a-SiO₂ (4.1 OH/nm²), reaction O-H* + Ru(EtCp)2 → O-Ru(EtCp)* + EtCpH (Ru(EtCp)2 = bis(ethylcyclopentadienyl)ruthenium) at a full inhibitor layer of trimethoxy(phenyl)silane (bound by SiPh(OMe)3 + H* → SiC8H11O2* + CH4O; 2.1 per nm²), less one molecule per cell,, 1.45 nm² surface unit cell by HSE06-D3(BJ)//r2SCAN+rVV10 (remark: not checked against measurements; one patch of a glass that a learned potential made; the reference layer relaxed to a lower form; the slab has a lower form) -> transition-state level, with the zero of energy at the separated reactants 1.10 eV, Ea from the adsorbed state 2.15 eV, reaction energy from the separated reactants to the adsorbed products 0.54 eV, reaction energy from the separated reactants to the separated products 2.12 eV